With HSE06+D3, we obtain for Bi2Se2S [C2/m] a unit-cell parameter a of 7.075 Å, a lattice constant b of 4.085 Å, a c lattice constant of 9.996 Å, a density of 7.191 g/cm3, a mean distance to the closest neighbouring atom of 2.858 Å and an average distance from Se to its 3 nearest neighbors of 2.829 Å. Calculations on CaRhAsF [P4/nmm] with DFT-PBEsol yield an E_form of -2.0 eV/atom. With r2SCAN+SOC, we obtain for a neutral Au-on-Sc antisite (14-fold site) in Sc4AuAg2In [R-3m] (32-atom cell) a near-Fermi-level density of states (DOS, window half-width ≈ 0.4 eV) of 0.649 states/eV per atom. With TASK, we obtain for a W-for-In substitution in InSiTe3 [No. 162] (substituted fraction x = 1/6) a cell spin magnetic moment of 3 μ_B and a largest atomic spin magnetic moment of 2.289 μ_B. With PET-MAD-S 1.6 (machine-learned potential), we obtain for YZrHCl [No. 160] a softest optical mode frequency at q = 0 (negative if unstable) of 86.48 1/cm. Calculations on YScAu2Ge2 [No. 156] with DFT-PBEsol yield an E_form of -0.9 eV/atom. Calculations on the neutral vanadium vacancy in V3Mn [No. 223] (periodic cell with 32 atoms) with DFT-r2SCAN yield a near-Fermi-level density of states (DOS, window half-width ≈ 0.4 eV) of 1.025 states/eV per atom. Calculations on a neutral Al-on-Ta antisite in Ta2Ru5Al3 [No. 2] (periodic cell with 30 atoms) with DFT-r2SCAN yield a near-Fermi-level density of states (DOS, window half-width ≈ 0.4 eV) of 0.424 states/eV per atom. Calculations on the neutral Ge vacancy (site 1 of 5) in Ge5Si7C4 [No. 1] (periodic cell with 32 atoms) with DFT-r2SCAN (remark: doubtful: a label or description may not fit the structure that was computed) yield an avg. 1NN radial relaxation around the defect (+ outward, − inward) of -0.643 Å. With DFT-PBEsol, we obtain for a neutral interstitial N atom in La5Sn3Cl [No. 193] (periodic cell with 36 atoms) (remark: doubtful: the average over energy may be far from the value at the Fermi level itself, and can even change the other way) a near-Fermi-level density of states (DOS, window half-width ≈ 0.4 eV) of 0.773 states/eV per atom. Calculations on Zn4SeTe3 [No. 8] with DFT-r2SCAN yield an average volume per atom of 27 Å^3/atom. Calculations on an In-for-Sn substitution (site 2 of 4) in Sn4SiGe5 [No. 8] (substituted fraction x = 1/12) with DFT-HSE06 yield a near-Fermi-level density of states (DOS, window half-width ≈ 0.4 eV) of 0.099 states/eV per atom. Calculations on CaLa2O4 [Fd-3m] with DFT-PBEsol yield a unit-cell parameter a of 10.07 Å. Calculations on the neutral Sc vacancy in Sc2Al3N5 [No. 44] (periodic cell with 50 atoms) with DFT-r2SCAN yield an avg. 1NN radial relaxation around the defect (+ outward, − inward) of 0.225 Å and a largest displacement of a host atom of 0.346 Å. Calculations on a neutral Ge vacancy (site 4 of 7) in SnSi6Ge7 [Cm] (42-atom cell, from the pure elements) with MS1 (remark: doubtful: it includes the strain energy of another functional's geometry) yield an E_f of 2.3 eV. Calculations on a Mo-for-In substitution in D019 Ni3In (substituted fraction x = 1/6) with DFT-PBEsol yield a near-Fermi-level density of states (DOS, window half-width ≈ 0.4 eV) of 1.123 states/eV per atom, a cell spin magnetic moment of 0.000 μ_B and a largest atomic spin magnetic moment of 0.000 μ_B.